According to rev-vdW-DF2, the band of the rock of CH3 bonded to N (mixed with the rock of CH3 bonded to C; the 3rd highest in wavenumber of 3 such; 2 modes per cell) at the reacting site after the step Hf(NEtMe)4 → Hf(NEtMe)3* + NEtMe* on adsorbate-free β-Si3N4(0001) surface (cell area 1.5 nm²) (remark: such values missed their lab check in r2SCAN+rVV10; the product may have lower forms) has a harmonic freq. (intensity-weighted avg.) of 1037 1/cm.
According to DFT (PBEsol), the band of the bend of OH bonded to Al (mixed with the motion of the slab's own bonds; the lower in wavenumber of 2 such; one mode per cell) at the reacting site before the step Al-O-H* + HfCl4 → Al-O-HfCl3* + HCl (earlier: AlMe3 monomer binds at O-H and loses Me as CH4, then H2O replaces the grafted group's Me with OH, releasing CH4 (twice)) on SiO2(101) (α-cristobalite, 4.9 single silanols/nm²) (cell area 1.6 nm²) (remark: such values missed their lab check in r2SCAN+rVV10; less sure, as it couples to atoms that were held) has an ω_harm of 690 1/cm.